Compound & Case & Functional & Remark & Quadrupole coupling C_Q of ²H [MHz] & Field-gradient asymmetry η \\
\hline
amorphous InGaZnO4 (cooled at 3 K/ps) & H atom (neighbours Ga at 1.63 Å (which has 3 O), Zn at 1.97 Å (3 O); nearest O at 2.72 and 2.87 Å) at an O vacancy holding one H (charge +1; as H on metal; the missing O was bonded to 1 Ga and 3 Zn; nearest metals Ga at 1.8 Å, Zn at 1.9 Å, Zn at 2.9 Å, Zn at 3.1 Å and Ga at 3.3 Å) & LAK on r²SCAN geometries & such values missed their lab check, which had only other elements; a learned potential made the glass; includes a lasting rearrangement of the glass & 0.066 & 0.19 \\